DFT results

DFT-PBEsol predicts that the band of the antisymmetric Hf-O stretch of OH bonded to two Hf (mixed with the bend of OH bonded to two Hf; the higher in wavenumber of 2 such; one mode per cell) at the reacting site before the step O-HfCl3* + H2O → O-HfCl2(OH)* + HCl (earlier: HfCl4 binds at O-H and loses Cl as HCl) on amorphous HfO2 with 6.7 OH per nm² (1.2 nm² cell) (remark: such values missed their lab check in r2SCAN+rVV10; one small patch, and a learned potential made the glass; less sure, as it couples to atoms that were held) has a harmonic frequency ω of 611 1/cm. DFT (r2SCAN) gives diffusion of the pair of substitutional Ru and a vacancy on Ni sites along the (110) twin boundary in MnP-type NiSi (remark: not checked against measurements) a defect segregation energy, E_seg, from the NiSi bulk to the boundary (negative for attraction) of -0.57 eV. HSE06 ΔSCF predicts that an O atom (bonded to 2 Si at 1.59 to 1.60 Å with an angle of 155°; 2.5 Å from the defect's centre; 2.1 Å into the amorphous SiO2 from the interface) at interstitial H (charge -1; 4.1 Å into the amorphous SiO2 from the interface) in a stack of monoclinic HfO2(001) film on an amorphous SiO2 substrate (remark: atoms' shifts narrowly missed their lab check; one small model of the interface) has an EB(O 1s, with defect) − EB(O 1s, same atom without defect) of -0.55 eV. HISS predicts that Au at a substitutional site neighboring interstitial vanadium in Si (net spin 2 μB at charge 0 and 3 μB at charge -1) has a configuration coordinate displacement ΔQ for the 0/-1 transition of 1.73 amu^½ Å and a largest shift in atomic position between the relaxed 0 and -1 charge states of 0.12 Å. r2SCAN+rVV10 gives the reaction Ge-H* + AlMe2(OiPr) → Ge-Me* + AlHMe(OiPr) (ligand's swap with surface hydrogen) on dimerized Ge(100)-(2×1), θ(H) = 1 ML, one H on every dimer atom (1.28 nm² cell) a d(Ge–C) at the TS (bond formed) of 2.48 Å, a d(Al–H) at the TS (bond formed) of 1.69 Å, a d(Ge–H) at the TS (bond cleaved) of 1.82 Å, a d(Al–C) at the TS (bond cleaved) of 2.08 Å and a lower bound on the imaginary vibrational wavenumber of the transition state of 190 1/cm. r2SCAN ΔSCF on r2SCAN+rVV10 geometries predicts that a surface O atom (bonded to 5 La; 3.3 Å below the adsorbate-free surface's top heavy atom) beside the adsorbed product of the step O-Zr(NEtMe)3* + H2O → O-Zr(NEtMe)2(OH)* + HNEtMe (earlier: Zr(NEtMe)4 binds at O-H and loses NEtMe as HNEtMe) on hydroxylated hexagonal La2O3(0001), with 10.0 OH per nm² (coverage 0.83 per nm²) (remark: its lab check passed, but had no case like this; one of several forms of this termination; the surface is metastable, as it has a lower form; the substrate's O line converged slowly; the product may have lower forms; a little less sure, as it converged slowly) has an O 1s core-level shift with respect to the substrate line of -0.43 eV and a final-state contribution to the O 1s core-level shift relative to the substrate peak of -0.15 eV. PBEsol on r2SCAN+rVV10 geometries predicts that an m-HfO2 (001) slab in vacuum (P21/c, 6 cation layers) (2×1 cell, bare, doped with 1 Nb for Hf and 1 N for O per 53 Å² cell, dopants in the second cation layer) (remark: not checked against measurements) has a Nb incorporation energy from monoclinic NbON with monoclinic HfO2 formed of 0.486 eV per Nb and a Δ(E_vac,near − E_vac,far) on doping (faces near to and far from the dopants) of -0.14 eV. ωB97M-V//r2SCAN+rVV10 gives SiMe3Cl adsorbed on fluorinated bixbyite In2O3(111), with 10.1 F per nm² (coverage 0.56 per nm², intact) (remark: not checked against measurements; one of several forms of this termination; at best metastable, as a reacted form is lower in r2SCAN+rVV10) an adsorption energy (negative if bound) of -0.93 eV. DFT-PBEsol gives silicon at the coincidence interface joining Ru(0001) to β-Si3N4(0001) (one solute atom per 1.58 nm², matched at 25:3 surface cells, rotated by 30°, Si3N4 strained by 2.6% and 2.6%) (remark: the same calculation in r2SCAN missed its lab check; an idealized interface, with no sites tried inside the Si3N4; the fracture surfaces are metastable; includes a transfer of charge that parted faces wouldn't have) a change in Griffith work of interfacial separation per solute atom (Rice-Wang, negative if embrittling), solute on the Si3N4 fracture surface of 1.39 eV. HSE06 ΔSCF on r2SCAN+rVV10 geometries predicts that a Si atom (in a molecule with no bond to the surface; bonded to O and 3 C) of intact adsorbed SiMe3(OH) on amorphous SiO2 with 4.1 OH groups/nm² (coverage 0.69 per nm²) (remark: not checked against measurements; one small patch, and a learned potential made the glass; the surface is metastable, as it has a lower form) has a core-level Si 2p3/2 binding-energy shift (relative to Si bonded to O and 3 C in gaseous SiMe3(OH)) of -0.29 eV. BEEF-vdW on rev-vdW-DF2 geometries predicts that an ordered monolayer of the phosphonic acid C2H7O3P (R-PO(OH)2 → RPO3H* + ½ H2, R = ethyl) on bare Ir(111) (3.93 molecules per nm², 1 per cell) (remark: not checked against measurements) has a φ (uncoated substrate) of 5.71 eV. RPBE on rescaled rev-vdW-DF2 geometries gives Co(0001) (FM state) with Pd on one Co site 4.0 Å deep (remark: the same calculation in rev-vdW-DF2 missed its lab check on pure metals) a formation energy of substitutional Pd on the Co site, referenced to solid Pd and ferromagnetic solid Co of 0.33 eV. PBEsol on HSE06 geometries gives the Be_Al–Hf_Al pair in AlN (charge -1, spin 1/2, about C1 symmetry, nucleus: Al with 4 N at 1.87 to 1.90 Å, 5.36 Å from the atom with the most spin) (remark: the isotropic part lacks core polarization) a ²⁷Al isotropic hyperfine coupling constant of 24.8 MHz and a ²⁷Al anisotropic hyperfine constant b (A∥ = a + 2b) of 0.74 MHz. DFT (r2SCAN) gives a Zn atom (with a share of the trapped electrons; neighbours O at 1.89, 1.93 and 2.18 Å; nearest metal Ga at 2.40 Å; 4.86 Å from the defect) at interstitial H (charge -1; as a hydroxyl; nearest metals Zn at 2.4 Å, Ga at 2.4 Å, Zn at 2.4 Å, Zn at 2.6 Å and Ga at 3.2 Å) in gallium zinc oxide (amorphous, 1 Ga per 1 Zn) (remark: not checked against measurements; a learned potential made the glass; metals trap two of the electrons; includes a lasting rearrangement of the glass; without the cell's charged background, about 0.2 eV higher per unit of positive charge; with the core hole its sign may differ) an initial-state ΔBE(Zn 1s) vs. the Zn mean in the defect-free film of 0.36 eV and a ΔEB(Zn 1s, initial state) with respect to the same site in the defect-free cell of 0.32 eV. PBEsol ΔSCF on r2SCAN+rVV10 geometries gives an I atom (bonded to Si, and to Si of the surface) of intact adsorbed SiH2I2 on Si0.5Ge0.5(100)-p(2×2) (clean, asymmetric-dimer model) (coverage 0.82 per nm²) (remark: its lab check passed, but had no case like this; one random arrangement of the alloy; at best metastable, as a reacted form is lower) a BE(I 3d5/2) relative to E_vac of the surface prior to adsorption (single-line experimental calibration) of 625.74 eV. HISS gives O_i in a-InGaZnO4 (quench rate 270 K/ps) (at a site where it rests at charge 0 as a peroxide ion, with O bonded to In at 2.15 Å, In at 2.21 Å, Zn at 2.36 Å, and O bonded to Zn at 1.99 Å, Zn at 2.12 Å) (remark: a learned potential made the glass; not checked against measurements, and a related check on crystals missed; one site in one model) a (0/2-) CTL below the CBM of 1.26 eV and a (0/2-) CTL above the VBM of 2.16 eV.